First-principles data

formula & space group & functional & ε$_{1}$ at 633 nm & imaginary dielectric function ε$_{2}$(633 nm) \\
\hline
Y$_{4}$Pt$_{3}$Sn & Pmm2 & r2SCAN & -1.5 & 14 \\
ScRhSn & P$\bar{6}$2m & r2SCAN & 15 & 21 \\
Y$_{3}$RhIr$_{2}$Zn$_{2}$Sn & Amm2 & r2SCAN & -2.1 & 16 \\
Sc$_{3}$RhB$_{7}$ & Cmcm & r2SCAN & 7.8 & 16 \\